First-principles data

Formula; Case; Functional; Remark; Optical effective mass (undoped host with as many electrons in jellium) [m_e]; Unscreened plasma energy (undoped host with as many electrons in jellium) [eV]
1.4×10²¹ cm⁻³ Si-doped InAlP2 (P-4m2 host, Al-site dopant fraction 12.5%); ordered alloy, periodic dopants in charge state q = 0, undoped lattice parameters from r2SCAN, w/o SOC; HSE06 on r²SCAN geometries; "this method missed its lab check; the sampled k-points may miss some valleys"; 0.430; 2.09